HSE06-D3(BJ)//r2SCAN+rVV10 predicts that the etch step (*Si)2SiF2 + HCl(g) → (*Si)SiClF2 + *SiH (HCl breaking the Si-Si back bond; once the site has reacted with 1 F2) on Si(100)-2×1 with the dangling bond of every dimer atom saturated by one F (1.18 nm² supercell) (remark: r2SCAN+rVV10 missed its lab check on barriers) has an activation barrier (from the adsorbed state) of 1.84 eV, a transition-state energy (relative to the separated reactants) of 1.65 eV, a reverse barrier of 2.32 eV and an overall barrier (largest rise from any state to a later one) of 1.84 eV.